Computed values

With r2SCAN+U+rVV10, we obtain for KCdCrCl6 (space group P-31c) an electric field gradient (EFG) Vzz at chromium nuclei of -0.01 ×10²¹ V/m², an EFG asymmetry parameter η at the Cr site of 0.34, a Cr NQCC (absolute value) of 0.035 MHz, a max. NQR freq. (Cr) of 0.018 MHz, an electric field gradient (EFG) Vzz at chlorine nuclei of 10.2 ×10²¹ V/m² and an EFG asymmetry parameter η at the Cl site of 0.99.